When the band of the O-H stretch of weakly hydrogen-bonded OH bonded to Si (mixed with the O-H stretch of weakly hydrogen-bonded OH bonded to La and Si; one mode per cell) at the reacting site after the step La-O-H* + Hf(NMe2)4 → La-O-Hf(NMe2)3* + HNMe2 (earlier: LaCp3 binds at O-H and loses Cp as CpH, then H2O replaces the grafted group's Cp with OH, releasing CpH (twice)) on α-cristobalite SiO2(101) with 4.9 single silanols per nm² (1.6 nm² cell) is calculated with rev-vdW-DF2 (remark: other bonds also changed, which the equation doesn't show; the product may have lower forms), the mean length of the stretching bonds is 0.981 Å.
We ran rev-vdW-DF2 on the band of the free N-H stretch of hydrogen-bonded NH2 bonded to Si (the lower in wavenumber of 2 such; one mode per cell) at the reacting site after the step N-HfCl(NH2)2* + NH3 → N-Hf(NH2)3* + HCl (earlier: HfCl4 binds at N-H and loses Cl as HCl, then NH3 replaces the grafted group's Cl with NH2, releasing HCl (twice)) on β-Si3N4(0001) covered with NH2 (6.0 nm⁻²) and NH (6.0 nm⁻²) (cell area 1.5 nm²) (remark: the product may have lower forms) and found that its mean length of the stretching bonds is 1.024 Å.